Task: estimate the DFT (PBEsol) result for LiScS₂ [R3̄m] (-3% biaxial strain in the (0001) plane, other dimensions held).
Answer: energy difference ΔE with respect to the unstrained lattice 18.02 meV atom⁻¹ and mean in-plane stress σ∥ (positive = tensile) -5.868 GPa

Q: What does PET-MAD-S 1.6 (machine-learned potential) give for rock salt vanadium carbide (+1.6% biaxial strain in the (001) plane)?
A: The energy difference ΔE with respect to the unstrained lattice is 8.193 meV atom⁻¹ and the mean in-plane stress σ∥ (positive = tensile) is 8.886 GPa.

Q: What does MACE-MPA-0 (machine-learned potential) give for BaCaMg₂Zn₂ [Amm2] (+1% biaxial strain in the (100) plane)?
A: The energy difference ΔE with respect to the unstrained lattice is 0.796 meV atom⁻¹ and the mean in-plane stress σ∥ (positive = tensile) is 0.476 GPa.

Q: What does PET-OMat-S (machine-learned potential) give for Cu4Al3 [C2/m] (-2% biaxial strain in the (001) plane)?
A: The energy difference ΔE with respect to the unstrained lattice is 3.937 meV atom⁻¹ and the mean in-plane stress σ∥ (positive = tensile) is -2.348 GPa.

Task: estimate the r²SCAN+rVV10 result for BaMg2Bi2 [P-3m1] (+3% biaxial strain in the (0001) plane).
Answer: energy difference ΔE with respect to the unstrained lattice 13.79 meV atom⁻¹ and mean in-plane stress σ∥ (positive = tensile) 2.057 GPa

Q: What does DFT (PBE) give for an atomically thin sheet of Hg₆Si₂O₇ (+2.4% uniaxial strain along a shortest lattice vector, other dimensions held)?
A: The energy difference ΔE with respect to the unstrained lattice is 1.282 meV atom⁻¹ and the 2D uniaxial stress σ (positive in tension) is 0.597 N/m.

Task: estimate the PET-MAD-S 1.6 (machine-learned potential) result for CdZnTe2 [P3m1] (+1% biaxial strain in the (0001) plane).
Answer: energy difference ΔE with respect to the unstrained lattice 1.421 meV atom⁻¹ and mean in-plane stress σ∥ (positive = tensile) 0.714 GPa

Q: What does PET-MAD-S 1.6 (machine-learned potential) give for zircon-type BNbO₄ (+1.5% shear strain between [110] and [001])?
A: The energy difference ΔE with respect to the unstrained lattice is 0.952 meV atom⁻¹ and the τ_shear is 2.275 GPa.

Task: estimate the DFT (LDA) result for zinc blende ZnTe (-2% biaxial strain in the (110) plane).
Answer: energy difference ΔE with respect to the unstrained lattice 7.422 meV atom⁻¹ and mean in-plane stress σ∥ (positive = tensile) -2.176 GPa

Task: estimate the PET-OMat-S (machine-learned potential) result for TiAl₂ [Cmmm] (+2.4% uniaxial strain along [100], other dimensions held).
Answer: energy difference ΔE with respect to the unstrained lattice 5.086 meV atom⁻¹ and uniaxial stress (tension positive) 4.125 GPa

Q: What does MACE-MPA-0 (machine-learned potential) give for TiGeSi2N4O2 [P1] (-1.2% uniaxial strain along [010])?
A: The energy difference ΔE with respect to the unstrained lattice is 0.901 meV atom⁻¹ and the uniaxial stress (tension positive) is -1.762 GPa.

Q: What does DFT (r2SCAN) give for Sn₇Si [P3m1] (+1.5% biaxial strain in the (0001) plane)?
A: The energy difference ΔE with respect to the unstrained lattice is 4.714 meV atom⁻¹ and the mean in-plane stress σ∥ (positive = tensile) is 1.435 GPa.